An H atom (neighbours In at 1.80 Å (which has 4 O), In at 1.87 Å (5 O); nearest O at 2.81 and 2.88 Å) at an O vacancy holding one H (charge +1; as H on metal; the missing O was bonded to 3 In; nearest metals In at 1.7 Å, In at 2.0 Å, In at 3.3 Å, Zn at 3.5 Å and In at 3.6 Å) in amorphous oxide of In and Zn in the atomic ratio 2:1 was studied in r2SCAN meta-GGA (remark: such values missed their lab check, which had only other elements; a learned potential made the glass; includes a lasting rearrangement of the glass), where its quadrupole coupling C_Q of ²H equals 0.084 MHz and its field-gradient asymmetry η equals 0.11. An H atom (neighbours Zn at 1.63 Å (which has 3 O), In at 1.77 Å (4 O); nearest O at 2.36 and 2.53 Å) at an O vacancy holding one H (charge -1; as H on metal; the missing O was bonded to 2 In and 2 Zn; nearest metals Zn at 1.7 Å, In at 1.9 Å, Zn at 2.2 Å, In at 2.4 Å and Zn at 3.3 Å) in In-Ga-Zn oxide (amorphous, 3:1:1 metal atomic ratio) was studied in HSE06 on r2SCAN geometries (remark: such values missed their lab check, which had only other elements; a learned potential made the glass; it may ionize in a larger cell; metals trap two of the electrons, and in HSE06 such forms are almost never as stable as charge +1), where its quadrupole coupling C_Q of ²H equals 0.097 MHz and its field-gradient asymmetry η equals 0.20. An H atom (neighbours Ga at 1.65 Å (which has 3 O), Zn at 1.71 Å (3 O); nearest O at 2.80 and 2.81 Å) at an O vacancy holding two H (charge 0; as two H on metals; the missing O was bonded to 1 Ga and 3 Zn; nearest metals Ga at 1.8 Å, Zn at 2.0 Å, Zn at 2.7 Å, Zn at 2.8 Å and Zn at 3.1 Å) in amorphous oxide of Ga and Zn in the atomic ratio 1:5 was studied in r2SCAN meta-GGA (remark: such values missed their lab check, which had only other elements; a learned potential made the glass), where its quadrupole coupling C_Q of ²H equals 0.064 MHz and its field-gradient asymmetry η equals 0.51. Within HSE06 on r2SCAN geometries, an H atom (neighbours Ga at 1.55 Å (which has 3 O), In at 2.28 Å (5 O); nearest O at 2.30 and 2.33 Å) at interstitial H (charge -1; as H on metal; nearest metals Ga at 1.6 Å, In at 2.3 Å, In at 3.0 Å, Ga at 3.4 Å and In at 3.5 Å) in amorphous oxide of In and Ga in the atomic ratio 3:1 (remark: such values missed their lab check, which had only other elements; a learned potential made the glass; usually not the lowest form at this charge; includes a lasting rearrangement of the glass) is found to have a quadrupole coupling C_Q of ²H of 0.070 MHz and a field-gradient asymmetry η of 0.28. An H atom (neighbours Zn at 1.60 Å (which has 3 O), Zn at 1.87 Å (4 O); nearest O at 2.43 and 2.51 Å) at an O vacancy holding two H (charge 0; as two H on metals; the missing O was bonded to 2 In and 2 Zn; nearest metals In at 2.2 Å, In at 2.2 Å, Zn at 2.4 Å, Zn at 3.1 Å and Zn at 3.1 Å) in amorphous In-Ga-Zn oxide (In:Ga:Zn = 2:1:3) was studied in HSE06 on r2SCAN geometries (remark: such values missed their lab check, which had only other elements; a learned potential made the glass), where its quadrupole coupling C_Q of ²H equals 0.052 MHz and its field-gradient asymmetry η equals 0.59. Within HSE06 on r2SCAN geometries, an H atom (neighbours Ga at 1.66 Å (which has 4 O), Zn at 1.78 Å (4 O); nearest O at 2.37 and 2.40 Å) at interstitial H (charge -1; as H on metal; nearest metals Ga at 1.7 Å, Zn at 1.8 Å, Zn at 2.3 Å, Ga at 2.4 Å and Ga at 3.5 Å) in In-Ga-Zn oxide (amorphous, 1:1:2 metal atomic ratio) (remark: such values missed their lab check, which had only other elements; a learned potential made the glass; usually not the lowest form at this charge) is found to have a quadrupole coupling C_Q of ²H of 0.048 MHz and a field-gradient asymmetry η of 0.30. Within r2SCAN meta-GGA, an H atom (neighbours Ga at 1.57 Å (which has 3 O), Zn at 1.75 Å (4 O); nearest O at 2.31 and 2.47 Å) at an O vacancy with one H 4.2 Å away (charge -1; as H on metal; the missing O was bonded to 1 Ga and 3 Zn; the metals nearest to the vacant site are Zn at 1.4 Å, Zn at 1.4 Å, Zn at 1.6 Å, Zn at 3.4 Å and Zn at 3.4 Å) in In-Ga-Zn oxide (amorphous, 1:3:6 metal atomic ratio) (remark: such values missed their lab check, which had only other elements; a learned potential made the glass; metals trap two of the electrons, and in HSE06 such forms are almost never as stable as charge +1) is found to have a quadrupole coupling C_Q of ²H of 0.096 MHz and a field-gradient asymmetry η of 0.15. Within LAK on r2SCAN geometries, an H atom (of a hydroxyl; nearest O at 0.973 and 2.47 Å; its O has Ga at 1.93 Å (which has 4 O), Ga at 1.95 Å (4 O)) at an O vacancy with two H 3.4 and 5.8 Å away (charge +2; as one H on metal and a hydroxyl; the missing O was bonded to 2 Ga and 1 Zn; the metals nearest to the vacant site are Ga at 1.7 Å, Ga at 2.0 Å, Zn at 2.2 Å, Ga at 3.3 Å and Zn at 3.4 Å) in amorphous oxide of Ga and Zn in the atomic ratio 2:1 (remark: such values missed their lab check, which had only other elements; a learned potential made the glass; includes a lasting rearrangement of the glass) is found to have a quadrupole coupling C_Q of ²H of 0.281 MHz and a field-gradient asymmetry η of 0.09.